First-principles data

## rhombohedral Ta2 V2 W1 [R$\bar{3}$m, #166]
DFT (r2SCAN) results
density: 13.74 g/cm³
mean distance to the nearest neighbour: 2.683 Å
lattice constant a: 4.468 Å
lattice constant c: 13.58 Å
mean distance from the Ta site to its 8 nearest neighbours: 2.736 Å

## orthorhombic Ir1 Ru3 [Pmmm, #47]
DFT (r2SCAN) results
density: 15.02 g/cm³
mean distance to the nearest neighbour: 2.664 Å
lattice constant a: 2.683 Å
lattice constant b: 3.803 Å
lattice constant c: 5.370 Å
mean distance from the Ru site to its 12 nearest neighbours: 2.684 Å